1. β-gallium oxide, iron-hafnium pair (Fe_Ga–Hf_Ga), charge +1, spin 5/2, on the Ga site with 6 O at a mean 2.00 Å and the Ga site with 6 O at a mean 2.00 Å, about C1 symmetry, nucleus: Fe with 6 O at 1.92 to 2.18 Å, part of the defect and with the most spin: DD-PBE0 on HSE06 geometries spin density integrated over the atom's Voronoi cell 4.317 electrons
2. hafnon (hafnium silicate), aluminum-hydrogen pair (Al_Si–H_i), charge +1, spin 1/2, about C1 symmetry, nucleus: Si with 4 O at 1.62 to 1.63 Å, 3.43 Å from the atom with the most spin: DD-PBE0 on HSE06 geometries spin density integrated over the atom's Voronoi cell -0.001 electrons
3. HZO (HfZrO4) (space group No. 7), lanthanum-silicon pair (La_Zr–Si_Hf), polar orthorhombic phase, Hf and Zr in alternate (001) planes, charge 0, spin 1/2, about C1 symmetry, nucleus: Hf with 7 O at 1.99 to 2.25 Å, 1.99 Å from the atom with the most spin: r2SCAN on HSE06 geometries (remark: a lower, rearranged state exists) spin density integrated over the atom's Voronoi cell -0.014 electrons
4. alpha-germanium, sulfur-oxygen pair (S_Ge–O_i), at the measured lattice, charge +1, spin 1/2, about C1 symmetry, nucleus: Ge with 4 Ge at 2.44 to 2.45 Å, 6.08 Å from the atom with the most spin: DD-PBE0 on HSE06 geometries spin density integrated over the atom's Voronoi cell 0.022 electrons
5. wurtzite AlN (space group P63mc), Os on Al's site, charge +3, spin 1, about C3v symmetry, nucleus: Os with 4 N at 1.86 to 1.90 Å, part of the defect and with the most spin: r2SCAN on HSE06 geometries spin density integrated over the atom's Voronoi cell 1.092 electrons
6. monoclinic zirconia, substitutional rhodium impurity at the zirconium site, charge -2, spin 1/2, about C1 symmetry, nucleus: Zr with 7 O at 1.98 to 2.27 Å, 3.26 Å from the atom with the most spin: hybrid DFT (HSE06) (remark: this charge is never the stable one) spin density integrated over the atom's Voronoi cell 0.002 electrons, d-projected spin magnetization within the atom's PAW sphere 0.002 electrons
7. hexagonal lanthanum oxide, substitutional cobalt impurity at the lanthanum site, charge +3, spin 5/2, about Cs symmetry, nucleus: La with 6 O at 2.33 to 2.63 Å, 3.56 Å from the atom with the most spin: DD-PBE0 on HSE06 geometries (remark: a lower, rearranged state exists) spin density integrated over the atom's Voronoi cell 0.002 electrons
8. zinc-blende SiGe (space group No. 216), substitutional sulfur impurity at the silicon site, an ordered alloy, charge +1, spin 1/2, about Td symmetry, nucleus: Si with 4 Ge at 2.39 to 2.41 Å, 2.39 Å from the atom with the most spin, mean of 12 alike: PBEsol on HSE06 geometries spin density integrated over the atom's Voronoi cell 0.011 electrons
9. rutile TiO2 (space group P42/mnm), Mo on Ti's site, charge -1, spin 3/2, about D2h symmetry, nucleus: Ti with 6 O at 1.92 to 2.00 Å, 3.56 Å from the atom with the most spin, mean of 4 alike: DD-PBE0 on HSE06 geometries spin density integrated over the atom's Voronoi cell 0.049 electrons
10. 3C-SiC (space group F-43m), Cu on Si's site, 3C polytype, charge 0, spin 3/2, about Td symmetry, nucleus: Cu with 4 C at 2.01 Å, part of the defect and with the most spin: hybrid DFT (HSE06) spin density integrated over the atom's Voronoi cell 0.669 electrons, spin-up minus spin-down s occupation in the atom's PAW sphere -0.013 electrons, integrated p spin density inside the atomic PAW sphere 0.102 electrons, d-projected spin magnetization within the atom's PAW sphere 0.462 electrons
11. zinc-blende gallium arsenide, selenium-hydrogen pair (Se_As–H_i), charge +1, spin 1/2, about C3v symmetry, nucleus: Ga with 4 As at 2.44 to 2.45 Å, 6.82 Å from the atom with the most spin, mean of 3 alike: r2SCAN on HSE06 geometries (remark: this charge is never the stable one) spin density integrated over the atom's Voronoi cell 0.013 electrons
12. hexagonal gallium nitride, iron-scandium pair (Fe_Ga–Sc_Ga), charge +1, spin 2, about C1 symmetry, nucleus: Sc with 4 N at 2.04 to 2.13 Å, part of the defect, 3.2 Å from the atom with the most spin: DD-PBE0 on HSE06 geometries spin density integrated over the atom's Voronoi cell 0.004 electrons